Crystal	Space group	System	Functional	Result
SiSn	P63mc	-	DFT (r2SCAN)	C33 140.7 GPa; C44 35.75 GPa; polycrystalline Poisson's ratio ν (Hill average) 0.230; Vickers hardness (empirical model) 6.400 GPa; longitudinal sound velocity vl (polycrystalline) 5.188 km s⁻¹; transverse acoustic velocity vT in polycrystalline form 3.073 km s⁻¹
zirconium diselenide	P63mc	-	HSE06+D3(BJ)	C33 57.20 GPa; C44 12.17 GPa; polycrystalline Poisson's ratio ν (Hill average) 0.244
beta-dichromium nitride	-	-	hybrid DFT (HSE06)	C33 435.8 GPa; C44 196.5 GPa; polycrystalline Poisson's ratio ν (Hill average) 0.297; longitudinal sound velocity vl (polycrystalline) 8.734 km s⁻¹; transverse acoustic velocity vT in polycrystalline form 4.696 km s⁻¹; θD from elastic constants 744.3 K
Hf2V3Mo2	R-3m	-	DFT (PBEsol)	C33 201.3 GPa; C44 49.40 GPa; polycrystalline Poisson's ratio ν (Hill average) 0.392; longitudinal sound velocity vl (polycrystalline) 4.707 km s⁻¹; transverse acoustic velocity vT in polycrystalline form 1.987 km s⁻¹; θD from elastic constants 267.2 K
MgSnBr6	R-3	-	DFT (PBEsol)	C33 53.62 GPa; C44 18.60 GPa; longitudinal sound velocity vl (polycrystalline) 3.087 km s⁻¹; transverse acoustic velocity vT in polycrystalline form 1.795 km s⁻¹; θD from elastic constants 195.2 K
InAl4NSb4	I-4	at 1 GPa	hybrid DFT (HSE06)	C33 107.4 GPa; C44 48.94 GPa; polycrystalline Poisson's ratio ν (Hill average) 0.288; longitudinal sound velocity vl (polycrystalline) 5.021 km s⁻¹; transverse acoustic velocity vT in polycrystalline form 2.741 km s⁻¹; θD from elastic constants 314.5 K
Hf4Pd5In	P4/mmm	-	DFT (PBEsol)	C33 175.4 GPa; C44 42.06 GPa; polycrystalline Poisson's ratio ν (Hill average) 0.391; longitudinal sound velocity vl (polycrystalline) 3.882 km s⁻¹; transverse acoustic velocity vT in polycrystalline form 1.641 km s⁻¹; θD from elastic constants 211.8 K
MoPd7	P-6m2	-	hybrid DFT (HSE06)	C33 349.6 GPa; C44 42.59 GPa; polycrystalline Poisson's ratio ν (Hill average) 0.362; longitudinal sound velocity vl (polycrystalline) 4.901 km s⁻¹; transverse acoustic velocity vT in polycrystalline form 2.276 km s⁻¹; θD from elastic constants 310.9 K
Ba2SBr2	R-3m	constrained to the Pb2SBr2 lattice	DFT (LDA)	C33 93.93 GPa; C44 42.28 GPa; polycrystalline Poisson's ratio ν (Hill average) 0.391
Li2Nb2SeTe3	P3m1	4 GPa	DFT (r2SCAN)	C33 111.0 GPa; C44 48.73 GPa; polycrystalline Poisson's ratio ν (Hill average) 0.241; longitudinal sound velocity vl (polycrystalline) 4.537 km s⁻¹; transverse acoustic velocity vT in polycrystalline form 2.652 km s⁻¹; θD from elastic constants 320.2 K
TiWS3Se	P3m1	constrained to the NbWS3Se lattice	rVV10	C33 47.35 GPa; C44 6.58 GPa; polycrystalline Poisson's ratio ν (Hill average) 0.282
Ba2SrBr6	P-62m	-	hybrid DFT (HSE06)	C33 42.55 GPa; C44 15.60 GPa; polycrystalline Poisson's ratio ν (Hill average) 0.316; longitudinal sound velocity vl (polycrystalline) 3.163 km s⁻¹; transverse acoustic velocity vT in polycrystalline form 1.640 km s⁻¹; θD from elastic constants 170.8 K
ReW3Se7Te	P3m1	-	HSE06+D3(BJ)	C33 90.96 GPa; C44 33.43 GPa; polycrystalline Poisson's ratio ν (Hill average) 0.188
KIrS2	P-3m1	-	hybrid DFT (HSE06)	C33 115.7 GPa; C44 31.72 GPa; polycrystalline Poisson's ratio ν (Hill average) 0.264; longitudinal sound velocity vl (polycrystalline) 4.770 km s⁻¹; transverse acoustic velocity vT in polycrystalline form 2.700 km s⁻¹; θD from elastic constants 328.1 K
BiGaSO6	P312	-	DFT (r2SCAN)	C33 232.8 GPa; C44 79.83 GPa; polycrystalline Poisson's ratio ν (Hill average) 0.307; longitudinal sound velocity vl (polycrystalline) 6.427 km s⁻¹; transverse acoustic velocity vT in polycrystalline form 3.394 km s⁻¹; θD from elastic constants 503.3 K
TaNb2WC4	R3m	on the lattice of ZrNb2WC4	DFT (PBEsol)	C33 514.8 GPa; C44 231.5 GPa; polycrystalline Poisson's ratio ν (Hill average) 0.227; longitudinal sound velocity vl (polycrystalline) 7.095 km s⁻¹; transverse acoustic velocity vT in polycrystalline form 4.218 km s⁻¹; θD from elastic constants 622.2 K